CaSc2ZrO6 [R3]; r²SCAN; volume: 12.5 Å³/atom